First-principles data

Ag2CdSiSe3S (Cm) was studied in HSE06, where its theoretical least direct gap equals 1.65 eV. Mg10Ni5Sc4O21 (C2/m) was studied in HSE06, where its theoretical least direct gap equals 5.29 eV and its energy above competing phases equals 50 meV/atom.